According to r2SCAN+rVV10, Pd3As2S8 (space group P-3m1, #164) (calculated at 300 K) has a κ_L ∥ a (within one 100 nm grain) of 1.6 W m⁻¹ K⁻¹, a b-axis lattice thermal conductivity of a single 100 nm grain of 1.6 W m⁻¹ K⁻¹ and a c-axis κ_ph within one 100 nm crystallite of 1.1 W m⁻¹ K⁻¹. At the r2SCAN+rVV10 and r2SCAN level, SrAg2SiSe4 (space group I222, #23) (remark: signs depend on the cell's orientation) shows a d14 coefficient of 5.3 pC/N, a d25 coefficient of -0.3 pC/N and a d36 coefficient of -1.3 pC/N. At the r2SCAN level, ordered Hf0.5Zr0.5O2 (space group I4_1md, #109) (remark: signs depend on the cell's orientation) shows a d15 coefficient of 0.1 pC/N, a d31 coefficient of 0.0 pC/N and a d33 coefficient of 0.0 pC/N. According to r2SCAN, SrCaYBiO6 (space group P-1, #2) has a static k value of 21.9. At the HSE06 + spin-orbit coupling level, holes in ZrTi2Ni4As4 (space group Pm, #6) shows a Seebeck coefficient at 900 K and a carrier concentration of 1e+18 cm⁻³ of 3 μV K⁻¹, a Seebeck coefficient at 900 K and a carrier concentration of 1e+19 cm⁻³ of 3 μV K⁻¹, a Seebeck coefficient at 900 K and a carrier concentration of 1e+20 cm⁻³ of 7 μV K⁻¹ and a Seebeck coefficient at 900 K and a carrier concentration of 1e+21 cm⁻³ of 30 μV K⁻¹. At the r2SCAN + spin-orbit coupling level, holes in ZnGe(PO4)2 (space group C2/m, #12) shows a Seebeck coefficient at 600 K and a carrier concentration of 1e+18 cm⁻³ of 663 μV K⁻¹, a Seebeck coefficient at 600 K and a carrier concentration of 1e+19 cm⁻³ of 465 μV K⁻¹, a Seebeck coefficient at 600 K and a carrier concentration of 1e+20 cm⁻³ of 271 μV K⁻¹ and a Seebeck coefficient at 600 K and a carrier concentration of 1e+21 cm⁻³ of 107 μV K⁻¹. At the r2SCAN level, ordered Sr0.5Ca0.5Te0.5Se0.5 (space group R3m, #160) (remark: signs depend on the cell's orientation) shows a d33 (SHG) of -0.21 pm/V, a d31 (SHG) of 0.16 pm/V and a d22 (SHG) of -0.07 pm/V. At the r2SCAN + spin-orbit coupling level, holes in Sr2ZrO4 (space group Pbam, #55) shows a Seebeck coefficient at room temperature and a carrier concentration of 1e+18 cm⁻³ of 671 μV K⁻¹, a Seebeck coefficient at room temperature and a carrier concentration of 1e+19 cm⁻³ of 474 μV K⁻¹, a Seebeck coefficient at room temperature and a carrier concentration of 1e+20 cm⁻³ of 283 μV K⁻¹ and a Seebeck coefficient at room temperature and a carrier concentration of 1e+21 cm⁻³ of 117 μV K⁻¹. At the HSE06 level, Cu3ScS3 (space group R-3) shows an ε_inf of 8.43, an index of refraction of 2.90, a birefringence δ of 0.192, a normal-incidence reflectivity from ε_∞ of 0.238 and an electronic contribution to the polarizability of 19.3 Å³ per formula unit. At the r2SCAN level, YCu3O2(SeO3)2Cl (space group Pmmn, #59) shows a vibrational Helmholtz energy A_vib at 50 K of 61 meV per atom, a vibrational Helmholtz energy A_vib at 100 K of 59 meV per atom, a vibrational Helmholtz energy A_vib at 200 K of 46 meV per atom, a vibrational Helmholtz energy A_vib at 298 K of 26 meV per atom, a vibrational Helmholtz energy A_vib at 600 K of -73 meV per atom and a vibrational Helmholtz energy A_vib at 1000 K of -260 meV per atom. At the r2SCAN level, Cu2ZnSnSeS3 (space group P1, #1) (calculated at 300 K) shows a κ_L ∥ a (within one 100 nm grain) of 3.2 W m⁻¹ K⁻¹, a b-axis lattice thermal conductivity of a single 100 nm grain of 3.0 W m⁻¹ K⁻¹ and a c-axis κ_ph within one 100 nm crystallite of 3.1 W m⁻¹ K⁻¹. According to r2SCAN+U, Rb2MnO4 (space group Pnma, #62) has an average on-site IFC (Rb) of 37 N/m, an average on-site IFC (Mn) of 883 N/m and an average on-site IFC (O) of 236 N/m. At the r2SCAN+rVV10 level, Ca3BiN (space group P6_3/mmc, #194) shows a root-mean-square displacement of Ca along one axis at 0 K of 0.052 angstrom, a root-mean-square displacement of Bi along one axis at 0 K of 0.038 angstrom and a root-mean-square displacement of N along one axis at 0 K of 0.059 angstrom. According to HSE06 + spin-orbit coupling, Zr2Pd2AlSb (space group I-42d, #122) has a S_a (undoped, 600 K) of -306 μV K⁻¹, a S_a (undoped, 900 K) of -237 μV K⁻¹, a Seebeck coefficient S_c of the undoped material at 600 K of -560 μV K⁻¹ and a Seebeck coefficient S_c of the undoped material at 900 K of -414 μV K⁻¹. According to r2SCAN, CaBiO3 (space group R3) has a distance to the convex hull of 20 meV per atom, a cohesive energy (E_coh) of 4.57 eV atom⁻¹, a density of 6.60 g/cm^3 and a ΔE_f with SOC of -1.901 eV atom⁻¹. At the r2SCAN + spin-orbit coupling level, ilmenite-type CuVO3 (space group R-3) (remark: The undoped crystal's own electrons and holes change the coefficient by 10 μV/K or more up to 10¹⁹ per cm³ at 600 K and up to 10²⁰ at 900 K, and the second set's often at heavier doping and lower temperature too. Those values, of which some even have their sign reversed, hang on the gap, and on giving electrons and holes the same relaxation time. r2SCAN usually makes a gap too narrow. HSE06 gives these bands a gap of 1.43 eV) shows a conductivity-to-relaxation-time ratio (undoped, a direction, 600 K) of 0.043 ×10¹⁸ per Ω m s, a conductivity-to-relaxation-time ratio (undoped, a direction, 900 K) of 0.57 ×10¹⁸ per Ω m s, an intrinsic σ/τ along c at 600 K of 0.023 ×10¹⁸ per Ω m s and an intrinsic σ/τ along c at 900 K of 0.31 ×10¹⁸ per Ω m s.